{"compound": "polar Pca2₁ phase of HfO2 with 6.25 cat.% Ti", "system": "(001) film at +1% biaxial strain, one quasi-random Hf30Ti2O64 cell, uniform polarization reversal with the polar and spacer layers swapping roles", "method": "LDA", "remark": "the same calculation in r2SCAN+rVV10 missed its lab check; real films switch at far lower fields", "E_c,int from the path's maximum slope, forward direction [MV/cm]": 36.4, "intrinsic coercive field from the maximum slope of the switching path, backward [MV/cm]": 33.2}